Simulation summary

formula	case	method	remark	mean tilt of the tails from the surface normal [degrees]
bare wurtzite ZnO(10-10)	ordered monolayer of the phosphonic acid C7H9O3P (R-PO(OH)2 → RPO3H* + H*, R = benzyl, H* on a surface anion), packing density 3.98 molecules/nm², 2 per supercell	rev-vdW-DF2	this kind of calculation missed its lab check; such tilts were far too large; protons moved, so the layer isn't quite the equation's product	48
pristine (100) face of TiN	ordered monolayer of the thiol C6H6S (R-SH → RS* + ½ H2, R = phenyl), packing density 3.2 molecules/nm², 2 per supercell	rev-vdW-DF2	this kind of calculation missed its lab check; such tilts were far too large	62
pristine (001) facet of monoclinic-phase WO3	ordered monolayer of the alcohol C8H18O (R-OH → RO* + H*, R = octyl, H* on a surface anion), packing density 3.69 molecules/nm², 2 per supercell	rev-vdW-DF2	this kind of calculation missed its lab check; such tilts were far too large; protons moved, so the layer isn't quite the equation's product	50
bare anatase TiO2(101)	ordered monolayer of the phosphonic acid C11H25O3P (R-PO(OH)2 → RPO3H* + H*, R = undecyl, H* on a surface anion), 5.17 molecules per nm², 2 per cell	rev-vdW-DF2	this kind of calculation missed its lab check; such tilts were far too large; protons moved, so the layer isn't quite the equation's product	24
clean W(110) single-crystal surface	ordered monolayer of the thiol C8H18S (R-SH → RS* + ½ H2, R = octyl), packing density 4.04 molecules/nm², 2 per supercell	rev-vdW-DF2	this kind of calculation missed its lab check; such tilts were far too large	44
clean Mo(110) single-crystal surface	ordered monolayer of the carboxylic acid C13H10O2 (R-COOH → RCOO* + ½ H2, R = biphenyl-4-yl), packing density 4.09 molecules/nm², 2 per supercell	rev-vdW-DF2	this kind of calculation missed its lab check; such tilts were far too large; a carboxylate has bent over, and binds through its carbon too	31
clean Au(111) single-crystal surface	ordered monolayer of the phosphonic acid C4H11O3P (R-PO(OH)2 → RPO3H* + ½ H2, R = butyl), packing density 3.92 molecules/nm², 2 per supercell	rev-vdW-DF2	this kind of calculation missed its lab check; such tilts were far too large; without the herringbone reconstruction	54
SiO2(101) (α-cristobalite, 4.9 single Si-OH/nm²)	ordered monolayer of the aminosilane C10H12F5NSi (O-H* + R-SiMe2(NMe2) → O-SiMe2R* + HNMe2, R = pentafluorophenyl), packing density 2.45 molecules/nm², 2 per supercell	rev-vdW-DF2	this kind of calculation missed its lab check; such tilts were far too large	44
hydrogen-terminated silicon (111) surface with a single hydrogen atom on every outermost silicon atom	ordered monolayer of the alkene C6H12 (Si-H* + R-CH=CH2 → Si-CH2CH2R*, R = butyl), packing density 3.13 molecules/nm², 2 per supercell	rev-vdW-DF2	this kind of calculation missed its lab check; such tilts were far too large	58
pristine (-111) facet of monoclinic-phase HfO2	ordered monolayer of the carboxylic acid C7H6O2 (R-COOH → RCOO* + H*, R = phenyl, H* on a surface anion), packing density 4.58 molecules/nm², 2 per supercell	rev-vdW-DF2	this kind of calculation missed its lab check; such tilts were far too large	18
clean Cu(111) single-crystal surface	ordered monolayer of the thiol C6H6S (R-SH → RS* + ½ H2, R = phenyl), packing density 5.21 molecules/nm², 2 per supercell	rev-vdW-DF2	this kind of calculation missed its lab check; without the metal adatoms that real thiolates bind; such tilts were far too large	17.5
pristine (-111) facet of monoclinic-phase ZrO2	ordered monolayer of the carboxylic acid C11H5F17O2 (R-COOH → RCOO* + H*, R = 1H,1H,2H,2H-perfluorodecyl, H* on a surface anion), packing density 3.38 molecules/nm², 3 per supercell	rev-vdW-DF2	this kind of calculation missed its lab check; such tilts were far too large	34.7
bare α-Al2O3(0001)	ordered monolayer of the sulfonic acid C6H6O3S (R-SO3H → RSO3* + H*, R = phenyl, H* on a surface anion), 5.11 molecules per nm², 2 per cell	rev-vdW-DF2	this kind of calculation missed its lab check; such tilts were far too large; includes a rearrangement of the surface	2
pristine (111) face of Cu2O	ordered monolayer of the sulfonic acid C8H18O3S (R-SO3H → RSO3* + H*, R = octyl, H* on a surface anion), packing density 4.84 molecules/nm², 3 per supercell	rev-vdW-DF2	this kind of calculation missed its lab check; such tilts were far too large; a non-stoichiometric surface may be more stable; not every molecule is bonded to the surface; protons moved, so the layer isn't quite the equation's product; includes a rearrangement of the surface	24.3